Simulation summary

r2SCAN+rVV10, against HSE06's band edges gives the point defect C_Te in Cd₂TeSe (space group P4̄m2, #115) an acceptor level above the VBM of 0.54 eV, a depth of the deepest CTL from the closest band edge of 0.54 eV, a defect emission peak energy of 0.44 eV and a classical barrier for nonradiative carrier capture of 0.13 eV.
r2SCAN+rVV10, against HSE06's band edges gives the point defect V_B in zinc blende BP (space group F4̄3m, #216) an acceptor level above the VBM of 0.94 eV and a depth of the deepest CTL from the closest band edge of 0.94 eV.
a hydrogen-like model (on r2SCAN+rVV10's band mass) predicts that the point defect Sb_Te in Al₂GeTe (space group I4̄2d, #122) (remark: a hydrogen-like estimate) has an acceptor level above the VBM of 0.04 eV and a depth of the deepest CTL from the closest band edge of 0.04 eV.
r2SCAN, against HSE06's band edges predicts that the point defect Sr_Sc in Sc₃Ga₅O₁₂ (space group Ia3̄d, #230) has an acceptor level above the VBM of 1.02 eV and a depth of the deepest CTL from the closest band edge of 1.02 eV.
r2SCAN, against HSE06's band edges gives Fe on Al's site in Al2SiTe (space group I-42d) an acceptor level above the VBM of 0.85 eV and a depth of the deepest CTL from the closest band edge of 0.74 eV.
r2SCAN, against HSE06's band edges gives Tm on Pd's site in Sm2MgPdO6 (space group P21/c) (remark: 4f levels left out) an acceptor level above the VBM of 0.44 eV and a depth of the deepest CTL from the closest band edge of 0.44 eV.
r2SCAN, against HSE06's band edges gives the point defect Sᵢ in GeO (space group P2₁2₁2₁, #19) an acceptor level above the VBM of 1.20 eV and a depth of the deepest CTL from the closest band edge of 0.44 eV.
a hydrogen-like model (on r2SCAN+rVV10's band mass) predicts that the point defect Mg_In in cubic InP (space group F4̄3m, #216) (remark: a hydrogen-like estimate) has an acceptor level above the VBM of 0.04 eV and a depth of the deepest CTL from the closest band edge of 0.04 eV.
a hydrogen-like model (on r2SCAN+rVV10's band mass) predicts that the point defect Na_Zn in ZnInAsSe (space group R3m, #160) (remark: a hydrogen-like estimate) has an acceptor level above the VBM of 0.04 eV and a depth of the deepest CTL from the closest band edge of 0.04 eV.
a hydrogen-like model (on r2SCAN's band mass) gives interstitial N in skutterudite CoAs3 (space group Im-3) (remark: a hydrogen-like estimate) an acceptor level above the VBM of 0.00 eV.
r2SCAN, against HSE06's band edges predicts that the point defect Ga_Si in MgBeSi₂P₄ (space group I4̄, #82) has an acceptor level above the VBM of 0.35 eV and a depth of the deepest CTL from the closest band edge of 0.35 eV.
r2SCAN, against HSE06's band edges predicts that the point defect Ge_As in cristobalite-type BAsO₄ (space group I4̄, #82) has an acceptor level above the VBM of 2.46 eV.
a hydrogen-like model (on r2SCAN's band mass) predicts that Mg on Ga's site in CuZn2GaTe4 (space group I-42m) (remark: a hydrogen-like estimate) has an acceptor level above the VBM of 0.04 eV and a depth of the deepest CTL from the closest band edge of 0.04 eV.
r2SCAN+rVV10, against HSE06's band edges predicts that the point defect Mg_In in CuAu-I InAlAs₂ has an acceptor level above the VBM of 0.04 eV and a depth of the deepest CTL from the closest band edge of 0.04 eV.
r2SCAN, against HSE06's band edges gives the point defect Fᵢ in SnSi₂O₆ (space group C2/c, #15) an acceptor level above the VBM of 2.65 eV and a depth of the deepest CTL from the closest band edge of 2.61 eV.
a hydrogen-like model (on r2SCAN+rVV10's band mass) gives the point defect P_Te in HgBeTe₂ (space group I4̄2d, #122) (remark: a hydrogen-like estimate) an acceptor level above the VBM of 0.02 eV and a depth of the deepest CTL from the closest band edge of 0.02 eV.
r2SCAN, against HSE06's band edges gives the point defect Al_Ge in Cu₂GeO₃ (space group Cc, #9) an acceptor level above the VBM of 0.60 eV, a depth of the deepest CTL from the closest band edge of 0.60 eV, a defect emission peak energy of 0.73 eV and a classical barrier for nonradiative carrier capture of 0.61 eV.
r2SCAN, against HSE06's band edges gives Pd on Ge's site in pyrite-type GeN2 (space group Pa-3) an acceptor level above the VBM of 2.42 eV and a depth of the deepest CTL from the closest band edge of 1.44 eV.
r2SCAN+rVV10, against HSE06's band edges gives the point defect C_Se in W₃MoSe₈ (space group P6̄m2, #187) an acceptor level above the VBM of 0.98 eV and a depth of the deepest CTL from the closest band edge of 0.45 eV.
r2SCAN, against HSE06's band edges predicts that the point defect P_Mo in orthorhombic Al₂Mo₃O₁₂ has an acceptor level above the VBM of 2.37 eV and a depth of the deepest CTL from the closest band edge of 2.37 eV.
r2SCAN, against HSE06's band edges predicts that the point defect Ge_N in BN (space group F4̄3m, #216) has an acceptor level above the VBM of 3.29 eV, a depth of the deepest CTL from the closest band edge of 2.51 eV, a defect emission peak energy of 1.91 eV and a classical barrier for nonradiative carrier capture of 1.53 eV.
a hydrogen-like model (on r2SCAN+rVV10's band mass) predicts that interstitial P in CdZnSn2Sb4 (space group I-4) (remark: a hydrogen-like estimate) has an acceptor level above the VBM of 0.01 eV and a depth of the deepest CTL from the closest band edge of 0.01 eV.
r2SCAN, against HSE06's band edges gives the point defect Be_Si in KSi₂P₃ (space group C2/c, #15) an acceptor level above the VBM of 1.12 eV and a depth of the deepest CTL from the closest band edge of 0.56 eV.
r2SCAN+rVV10, against HSE06's band edges gives the point defect Bᵢ in Cd₅TeSe₄ (space group P3m1, #156) an acceptor level above the VBM of 0.82 eV.
a hydrogen-like model (on r2SCAN+rVV10's band mass) predicts that the point defect Cu_Zn in ZnTe (space group P6₄22, #181) (remark: a hydrogen-like estimate) has an acceptor level above the VBM of 0.02 eV and a depth of the deepest CTL from the closest band edge of 0.02 eV.
a hydrogen-like model (on r2SCAN+rVV10's band mass) gives the point defect Ta_W in 2H-WS₂ (space group P6₃/mmc, #194) (remark: a hydrogen-like estimate) an acceptor level above the VBM of 0.09 eV and a depth of the deepest CTL from the closest band edge of 0.09 eV.
r2SCAN+rVV10, against HSE06's band edges predicts that the point defect C_N in C₅H₄O₂N₄ (space group P1̄, #2) has an acceptor level above the VBM of 1.62 eV and a depth of the deepest CTL from the closest band edge of 1.53 eV.
a hydrogen-like model (on r2SCAN+rVV10's band mass) predicts that Ag on Ge's site in Ge2As2Se5 (space group P-3m1) (remark: a hydrogen-like estimate) has an acceptor level above the VBM of 0.00 eV and a depth of the deepest CTL from the closest band edge of 0.00 eV.
r2SCAN, against HSE06's band edges gives the point defect Ni_Ge in Ge₃Si₁₃ (space group P1, #1) an acceptor level above the VBM of 0.64 eV and a depth of the deepest CTL from the closest band edge of 0.46 eV.
r2SCAN, against HSE06's band edges predicts that the point defect Cu_Zn in 15R-ZnS (space group R3m, #160) has an acceptor level above the VBM of 1.16 eV and a depth of the deepest CTL from the closest band edge of 1.16 eV.
r2SCAN, against HSE06's band edges gives the point defect Cu_Ga in Ga₇AlAs₈ (space group F4̄3m, #216) an acceptor level above the VBM of 0.14 eV and a depth of the deepest CTL from the closest band edge of 0.62 eV.
a hydrogen-like model (on r2SCAN+rVV10's band mass) gives the point defect Nᵢ in Ag₂GeTe₂S (space group Cmc2₁, #36) (remark: a hydrogen-like estimate) an acceptor level above the VBM of 0.05 eV and a depth of the deepest CTL from the closest band edge of 0.05 eV.